{"compound": "reaction AlCpCl* → AlCl* + (Cp)* on Al/Ni-terminated NiAl(110)", "method": "RPBE//rev-vdW-DF2", "remark": "this method puts whole depositions too far uphill", "ΔE of reaction with adsorbates at infinite separation [eV]": 0.47}
{"compound": "dissociation of adsorbed Ir(C₂H₄) into adsorbed Ir and C₂H₄ on the Si-terminated (011) surface of IrSi (lattice parameters b < a < c)", "method": "r²SCAN+rVV10//rev-vdW-DF2", "remark": "this method puts whole depositions too far uphill", "ΔE of reaction with adsorbates at infinite separation [eV]": 0.64}
{"compound": "amorphous Ta₂O₅ with 4.7 OH/nm²", "system": "reaction O-H* + HfCl4 → O-HfCl3* + HCl at a full inhibitor layer of (dimethylamino)trimethylsilane (bound by SiMe3(NMe2) + H* → SiC3H9* + C2H7N; 3.9 per nm²), 1.27 nm² surface unit cell", "method": "HSE06-D3(BJ)//r²SCAN+rVV10", "remark": "not checked against measurements; one patch of a glass that a learned potential made; the slab has a lower form", "overall energy change of reaction from isolated reactants to isolated products [eV]": 1.29}
{"compound": "*RhCl(PF₃)₂ + *AlH₃ → *Rh(PF₃)₂ + *AlH₃Cl on the mixed Al/Rh-terminated RhAl(110) surface", "method": "optB88-vdW//rev-vdW-DF2", "remark": "this method puts whole depositions too far uphill", "ΔE of reaction with adsorbates at infinite separation [eV]": -1.14}
{"compound": "bare C54-TiSi₂(001) slab", "system": "reaction MoF6 → MoF5* + F* (with further changes of bonds), 1.57 nm² surface unit cell", "method": "rev-vdW-DF2//r²SCAN+rVV10", "remark": "not checked against measurements; other bonds change too; the slab has a lower form", "reaction energy to the adsorbed products, relative to the separated reactants [eV]": -4.75}
{"compound": "the reaction SiF2* → SiF* + F* on Co/Si-terminated CoSi(100)", "method": "optB88-vdW//rev-vdW-DF2", "remark": "not checked against measurements", "ΔE of reaction with adsorbates at infinite separation [eV]": 0.65}
{"compound": "bare Cu(111)", "system": "reaction [C2H5O]* + Hf(OtBu)4 → OtBu* + [C2H5O]Hf(OtBu)3 (Hf(OtBu)4 = tetrakis(tert-butoxo)hafnium) at a full inhibitor layer of ethanol (bound by EtOH → C2H5O* + ½ H2; 4.7 per nm²), less one molecule per cell,, 1.48 nm² cell", "method": "r²SCAN+rVV10", "remark": "not checked against measurements", "reaction energy to the adsorbed products, relative to the separated reactants [eV]": -1.02, "overall energy change of reaction from isolated reactants to isolated products [eV]": 0.03}
{"compound": "splitting of CH₃NCH* into CH₃N* + CH* on the mixed nitrogen/titanium-terminated TiN(100) surface", "method": "RPBE//rev-vdW-DF2", "remark": "not checked against measurements", "ΔE of reaction with adsorbates at infinite separation [eV]": 1.14}
{"compound": "the reaction Al(CH3CH(CH2)CH3)2I* → Al(CH3CH(CH2)CH3)2* + I* on Al-terminated γ-TiAl(110)", "method": "rev-vdW-DF2", "remark": "this method puts whole depositions too far uphill", "ΔE of reaction with adsorbates at infinite separation [eV]": -0.06}
{"compound": "bare InN(0001)-2×2 surface with In adatoms", "system": "reaction H2(g) → H* + H* (dissociative adsorption; H goes to the In adatom and H to the In rest atom) at an adatom and the nearest rest atom (bare In and bare In), surface cell area 1.30 nm²", "method": "RPBE//r²SCAN+rVV10", "remark": "not checked against measurements; its electronic state is in doubt; the path was followed in a higher electronic state", "energy of reaction, from isolated reactants to product [eV]": -0.30}
{"compound": "cyclo[CH(SiCl)CHCHCHCH](a) → Cp(a) + SiCl(a) step on a NiSi(111) slab with mixed Ni–Si termination", "method": "optB88-vdW//rev-vdW-DF2", "remark": "not checked against measurements", "ΔE of reaction with adsorbates at infinite separation [eV]": -0.77}
{"compound": "the reaction SiH2OC(CH3)(CHC(CH3)(O))* → SiHOC(CH3)(CHC(CH3)(O))* + H* on Mo(111)", "method": "r²SCAN+rVV10//rev-vdW-DF2", "remark": "not checked against measurements", "ΔE of reaction with adsorbates at infinite separation [eV]": -0.23}